Calculated properties

crystal  case  method  remark  result
bare W(110)  ordered monolayer of the alkyne C20H38 (R-C≡CH → RCC* + ½ H2, R = octadecyl), 4.04 molecules per nm², 2 per cell  optB88-vdW on rev-vdW-DF2 geometries  not checked against measurements  reaction energy per molecule (from the uncoated surface and the gas, negative if favourable) -5.45 eV
pristine TiN(100)  ordered monolayer of the phosphonic acid C12H27O3P (R-PO(OH)2 → RPO3* + H2, R = dodecyl), 4.48 molecules per square nanometre, with 2 in the computational cell  optB88-vdW on rev-vdW-DF2 geometries  not checked against measurements  reaction energy per molecule (from the uncoated surface and the gas, negative if favourable) -4.14 eV
clean Co(0001)  ordered monolayer of the phosphonic acid C4H11O3P (R-PO(OH)2 → RPO3* + H2, R = butyl), 3.17 molecules per square nanometre, with 1 in the computational cell  r2SCAN+rVV10 on rev-vdW-DF2 geometries  not checked against measurements  reaction energy per molecule (from the uncoated surface and the gas, negative if favourable) -1.87 eV; work function of the uncoated surface 5.14 eV
bare (001)-oriented monoclinic WO3 surface  ordered monolayer of the phosphonic acid C6H7O3P (R-PO(OH)2 → RPO3H* + H*, R = phenyl, H* on a surface anion), 3.69 molecules per square nanometre, with 2 in the computational cell  r2SCAN+rVV10 on rev-vdW-DF2 geometries  not checked against measurements; protons moved, so the layer isn't quite the equation's product  reaction energy per molecule (from the uncoated surface and the gas, negative if favourable) -2.38 eV
clean anatase TiO2(101) surface  ordered monolayer of the phosphonic acid C4H11O3P (R-PO(OH)2 → RPO3H* + H*, R = butyl, H* on a surface anion), 2.58 molecules per square nanometre, with 1 in the computational cell  r2SCAN+rVV10 on rev-vdW-DF2 geometries  not checked against measurements  reaction energy per molecule (from the uncoated surface and the gas, negative if favourable) -2.82 eV
clean Cu(100)  ordered monolayer of the carboxylic acid C5H10O2 (R-COOH → RCOO* + ½ H2, R = butyl), 4.51 molecules per square nanometre, with 2 in the computational cell  optB88-vdW on rev-vdW-DF2 geometries  not checked against measurements  reaction energy per molecule (from the uncoated surface and the gas, negative if favourable) -1.43 eV
clean Mo(110)  ordered monolayer of the amine C8H19N (R-NH2 → RNH2*, R = octyl), 3.58 molecules per square nanometre, with 1 in the computational cell  BEEF-vdW on rev-vdW-DF2 geometries  not checked against measurements  reaction energy per molecule (from the uncoated surface and the gas, negative if favourable) -1.26 eV; work function of the uncoated surface 4.79 eV
bare (-111)-oriented monoclinic HfO2 surface  ordered monolayer of the thiol C12H26S (R-SH → RS* + H*, R = dodecyl, H* on a surface anion), 2.29 molecules per square nanometre, with 1 in the computational cell  r2SCAN+rVV10 on rev-vdW-DF2 geometries  not checked against measurements  reaction energy per molecule (from the uncoated surface and the gas, negative if favourable) -2.74 eV
clean α-Al2O3(0001) surface  ordered monolayer of the phosphonic acid C12H24F3O3P (R-PO(OH)2 → RPO3H* + H*, R = 12,12,12-trifluorododecyl, H* on a surface anion), 3.41 molecules per square nanometre, with 2 in the computational cell  r2SCAN+rVV10 on rev-vdW-DF2 geometries  not checked against measurements; protons moved, so the layer isn't quite the equation's product; includes a rearrangement of the surface  reaction energy per molecule (from the uncoated surface and the gas, negative if favourable) -4.79 eV
hydrogen-terminated silicon (111) surface with a single hydrogen atom on every outermost silicon atom  ordered monolayer of the alkene C20H40 (Si-H* + R-CH=CH2 → Si-CH2CH2R*, R = octadecyl), 3.13 molecules per square nanometre, with 2 in the computational cell  BEEF-vdW on rev-vdW-DF2 geometries  not checked against measurements  reaction energy per molecule (from the uncoated surface and the gas, negative if favourable) -2.24 eV
clean Ag(111)  ordered monolayer of the carboxylic acid C19H38O2 (R-COOH → RCOO* + ½ H2, R = octadecyl), 4.63 molecules per square nanometre, with 1 in the computational cell  optB88-vdW on rev-vdW-DF2 geometries  not checked against measurements  reaction energy per molecule (from the uncoated surface and the gas, negative if favourable) -2.42 eV
clean Au(111)  ordered monolayer of the thiol C4H10S (R-SH → RS* + ½ H2, R = butyl), 3.92 molecules per square nanometre, with 2 in the computational cell  rev-vdW-DF2  not checked against measurements; without the metal adatoms that real thiolates bind; without the herringbone reconstruction  reaction energy per molecule (from the uncoated surface and the gas, negative if favourable) -0.84 eV; reaction energy per area (from the uncoated surface and the gas, negative if favourable) -3.3 eV/nm²
pristine Cu2O(111)  ordered monolayer of the phosphonic acid C6H6F9O3P (R-PO(OH)2 → RPO3H* + H*, R = 1H,1H,2H,2H-perfluorohexyl, H* on a surface anion), 1.61 molecules per square nanometre, with 1 in the computational cell  r2SCAN+rVV10 on rev-vdW-DF2 geometries  not checked against measurements; a non-stoichiometric surface may be more stable; protons moved, so the layer isn't quite the equation's product; includes a rearrangement of the surface  reaction energy per molecule (from the uncoated surface and the gas, negative if favourable) -2.91 eV
bare wurtzite ZnO(10-10)  ordered monolayer of the phosphonic acid C12H27O3P (R-PO(OH)2 → RPO3H* + H*, R = dodecyl, H* on a surface anion), 2.98 molecules per square nanometre, with 1 in the computational cell  r2SCAN+rVV10 on rev-vdW-DF2 geometries  not checked against measurements; protons moved, so the layer isn't quite the equation's product  reaction energy per molecule (from the uncoated surface and the gas, negative if favourable) -4.27 eV
bare Ru(0001)  ordered monolayer of the thiol C11H22S (R-SH → RS* + ½ H2, R = undec-10-enyl), 4.54 molecules per nm², 2 per cell  rev-vdW-DF2  not checked against measurements  reaction energy per molecule (from the uncoated surface and the gas, negative if favourable) -2.99 eV; reaction energy per area (from the uncoated surface and the gas, negative if favourable) -13.6 eV/nm²; work function of the uncoated surface 5.34 eV
α-quartz SiO2(0001) surface with a geminal silanol density of 9.7 nm⁻²  ordered monolayer of the aminosilane C14H16F17NSi (O-H* + R-SiMe2(NMe2) → O-SiMe2R* + HNMe2, R = 1H,1H,2H,2H-perfluorodecyl), 3.25 molecules per square nanometre, with 2 in the computational cell  optB88-vdW on rev-vdW-DF2 geometries  not checked against measurements  reaction energy per molecule (from the uncoated surface and the gas, negative if favourable) -0.63 eV